We ran DFT-PBEsol on the (101) facet of Sc₅Cu₄Al (P4/mmm, No. 123) (12.6 Å film) (remark: doubtful) and found that its density of states N(E) averaged over approximately E_F ± 0.2 eV is 0.873 states/eV per atom. We ran GFN1-xTB (tight binding) on TiMo₃S₅Se₃ (Cm, No. 8) (remark: doubtful: it relaxed to a cell whose proportions differ from the given one's by over 8%) and found that its density of states N(E) averaged over approximately E_F ± 0.4 eV is 0.454 states/eV per atom. When the (11-20) surface of TaMo2CN2 (P-6m2) (4.3 Å film) is calculated with DFT-PBEsol, the vacuum work function is 4.2 eV. We ran DFT-r2SCAN on the (11-20) surface of Hf2ZrTiN4 (P3m1) (7.7 Å film) and found that its vacuum work function is 3.9 eV. We ran LAK on α-quartz GeO₂ and found that its theoretical width of the largest electronic gap close to E_F is 4.365 eV and its theoretical HOMO-LUMO gap is 4.365 eV. Experimentally, it has a band gap of 6.6 eV (hexagonal, quartz type). When neutral Hf on the Ba site (HfBa) in Ba₂HfFeO₆ (Fm3̄m, No. 225) (30-atom cell) is calculated with DFT-HSE06, the density of states N(E) averaged over approximately E_F ± 0.4 eV is 0.028 states/eV per atom, the DOS spin polarization near E_F is 99.18 %, the net spin magnetisation per cell is 14 Bohr magnetons and the highest spin moment of any atom is 4.169 Bohr magnetons. We ran DFT-r2SCAN on the (112̄0) facet of Pd₂AuTe₆ (P3̄1m, No. 162) (14.2 Å film) and found that its vacuum work function is 4.6 eV. We ran DFT-r2SCAN on Tl substituting for Sn in Cd3SnSe4 (I-42m) (1 in 4) and found that its substitution energy is -0.1 eV. When the (010) facet of Hf₂WTiO₈ (Imm2, No. 44) (10.1 Å film) is calculated with DFT-HSE06, the magnetic moment is 0.1 μB/atom. When a Gd dopant on a Mo site (GdMo) (12-fold site) in Mo₃B₂ (P4/mbm, No. 127) (1 in 18) is calculated with MACE-MPA-0 (machine-learned potential), the substitution energy is 1.7 eV. We ran DFT-HSE06 on a neutral Ba vacancy (VBa) (15-fold site) in Ba₃Ga₂ (P4/mbm, No. 127) (40-atom cell, Ba-rich) (remark: doubtful: it includes the strain energy of another functional's geometry) and found that its E_f is 1.6 eV. We ran SevenNet-l3i5+D3(BJ) (machine-learned potential) on SrZrSbAsO8 (Cm) (remark: doubtful: the cell and its end members may not have kept one structure) and found that its alloy formation enthalpy from the C2/m parent compounds SrZrAs₂O₈ and SrZrSb₂O₈ is 62.34 meV atom⁻¹. When a neutral N vacancy (VN) (next to 1 B) in AlBN₂ (P3m1, No. 156) (36-atom cell, from the pure elements) is calculated with SevenNet-l3i5 (machine-learned potential), the E_f is 4.3 eV. When a Ge dopant on a Sn site (GeSn) in Y₆NiSn₂ (P6̄2m, No. 189) (1 in 6) is calculated with DFT-PBEsol, the substitution energy is 0.1 eV. When a nanosheet of ZrS₂ (R3̄m, No. 166) (2 layers) is calculated with HSE06+BSE, the lowest direct exciton binding energy is 0.450 eV and the lowest dipole-allowed exciton energy is 2.053 eV. We ran HISS on Mg₂Pb₂SnS₅ (R3m, No. 160) and found that its theoretical band gap is 0.9 eV. We ran DFT-HSE06 on the (101) facet of YAg₈ (I4/mmm, No. 139) (7.6 Å film) and found that its vacuum work function is 3.9 eV. We ran DFT-HSE06 on MnFeCu₄Ga₆ (I4/mmm, No. 139) and found that its density of states N(E) averaged over approximately E_F ± 0.4 eV is 0.197 states/eV per atom, its DOS spin polarization near E_F is -4.22 % and its highest spin moment of any atom is 3.417 Bohr magnetons. We ran MACE-MPA-0 (machine-learned potential) on Ba₂IrCuO₆ (I4/m, No. 87) and found that its enthalpy of formation is -1.7 eV/atom. We ran DFT-PBEsol on the (0001) facet of IrAl₃ (P6₃/mmc, No. 194) (3.9 Å film) and found that its vacuum work function is 3.5 eV. When a N dopant on an O site (NO) (site 1 of 3) in SiO₂ (Pnnm, No. 58) (6.25% N) is calculated with DFT-HSE06, the cell length a is 5.063 Å, the unit-cell parameter b is 8.934 Å, the lattice parameter c is 8.664 Å, the average distance from the impurity site to the 2 nearest atoms is 1.708 Å and the ΔV_atom/V_atom is 0.968 %. When neutral interstitial O (Oᵢ) in Sr₂Fe₂OS₂F₂ (I4/mmm, No. 139) (36-atom cell) is calculated with DFT-HSE06, the highest spin moment of any atom is 3.558 Bohr magnetons. We ran DFT-r2SCAN on neutral H at an interstitial site (Hᵢ) in NiCu (R3̄m, No. 166) (36-atom cell) and found that its density of states N(E) averaged over approximately E_F ± 0.4 eV is 0.797 states/eV per atom, its DOS spin polarization near E_F is -59.39 %, its net spin magnetisation per cell is 10.33 Bohr magnetons and its highest spin moment of any atom is 0.679 Bohr magnetons. When Ta2Pt (I4/mmm) is calculated with EAM (force field) (remark: doubtful: it relaxed to a cell whose proportions differ from the given one's by over 8%), the lowest optical phonon frequency at Γ (imaginary shown as negative) is 56.26 cm^-1. We ran DFT-PBEsol on the (110) facet of B2 CsH (7.9 Å film) and found that its specific surface energy is 0.2 J m-2. When a Sn dopant on an Al site (SnAl) in HfAlC₂ (P4/mmm, No. 123) (1 in 8) is calculated with PBEsol+SOC, the substitution energy is 1.6 eV. We ran HSEsol on the (010) facet of YMoN₃ (Ama2, No. 40) (14.4 Å film) and found that its CBM depth below vacuum is 3.2 eV. When Zr₂NbRh (P4/mmm, No. 123) is calculated with DFT-PBEsol, the density of states N(E) averaged over approximately E_F ± 0.4 eV is 0.973 states/eV per atom. When a Sb dopant on a Si site (SbSi) in LiGaSi₂O₆ clinopyroxene (C2/c, No. 15) (1 in 8) is calculated with DFT-HSE06, the cell length a is 9.698 Å, the unit-cell parameter b is 8.819 Å, the lattice parameter c is 5.304 Å, the average distance from the impurity site to the 4 nearest atoms is 1.956 Å and the ΔV_atom/V_atom is 3.598 %. We ran r2SCAN+D3(BJ)-ATM on neutral interstitial Zn (Znᵢ) in HgZn₅Te₆ (P4̄m2, No. 115) (24-atom cell, from the pure elements) and found that its E_f is 1.5 eV. When the (100) facet of Mg₂Cd₂HgTe₅ (Imm2, No. 44) (4.6 Å film) is calculated with MS0 (remark: doubtful: it includes the strain energy of another functional's geometry), the specific surface energy is 0.2 J m-2. When the (100) facet of Cd₂Hg₂ZnTe₅ (I4̄m2, No. 119) (9.1 Å film) is calculated with HSEsol, the theoretical lowest direct band-gap energy E_dir is 1.574 eV.